Task: estimate the RPBE result for an O vacancy near the interface of amorphous Al2O3 on amorphous InGaZnO4 (2.0 Å into the amorphous Al2O3 from interface 2, total charge 0, reaction: the O vacancy + H2 → 2 H on its cations) (remark: one path at one site in one model; may include a change elsewhere in the stack; not checked against measurements).
Answer: energy of the final state relative to the neutral site alone and H2 in the gas 0.28 eV